r2SCAN+rVV10 gives Ba3O6Y2 (space group I4/mmm, no. 139) an atomic volume of 18.4 Å3/atom.

r2SCAN predicts that TiCu3Al2 (space group P-3m1) has a degree of current spin polarization (negative when minority-spin dominated) of 0.00 %, a ħω_p (minimum over directions) of 4.29 eV, a max. eigenvalue of the ωp tensor of 6.17 eV, a ρλ figure of merit of 10.1 10⁻¹⁶ Ω m², a product of bulk resistivity and mean free path along the most favourable axis of 7.2 10⁻¹⁶ Ω m² and a resistivity–mean free path product along the least favorable axis of 12.8 10⁻¹⁶ Ω m².

r2SCAN gives Al3C8V12 (space group P63/mcm, no. 193) a compression modulus of 212 GPa.

G₀W₀@r2SCAN (with r2SCAN's spin-orbit coupling added) predicts that Ba4Bi2O (space group I4mm, no. 107) has a calculated direct QP gap (G₀W₀+SOC) of 0.88 eV and a calculated offset of the smallest direct gap above the band gap in G0W0 with SOC of 0.00 eV.

r2SCAN gives interstitial Cl in Sr3W2O9 (space group C2/c) a volume change on inserting one Cl atom of 84.2 Å3 and a difference in total cell magnetic moment (with minus without one interstitial Cl atom) of 1 μB.

r2SCAN predicts that tetragonal Ge2Ho2O7 has an enthalpy of formation of -2.88 eV atom⁻¹.

band alignment in G0W0 (on r2SCAN's bands) predicts that the (110) surface of Ba2ZnSi2O7 (space group C2/c) (remark: about 2.9 eV less on a face of like energy) has an IP (G0W0, most stable surface) of 8.58 eV.

r2SCAN gives Sc3Se2S2 (space group Cmmm) a compression modulus of 74 GPa.

r2SCANh predicts that H6LaNaOs (space group F-43m, no. 216) has an enthalpy of formation of -0.63 eV atom⁻¹.

r2SCAN gives In3Mo15S19 (space group P21/m, no. 11) an atomic volume of 20.1 Å3/atom.

r2SCAN gives FeTa24W7 (space group Fmmm, no. 69) an enthalpy of formation of -0.05 eV atom⁻¹.

r2SCAN predicts that the DyGa (010) surface (space group Cmcm, no. 63) (remark: on (010), N next to Dy, H to Dy and Ga) has a r2SCAN activation energy for dissociation of adsorbed NH3 of 0.82 eV, a NH3 dissociated-state energy with the fragments next to each other (r2SCAN meta-GGA) of -1.38 eV and a transition-state energy ETS for dissociative adsorption of NH3 (r²SCAN) of -0.129 eV.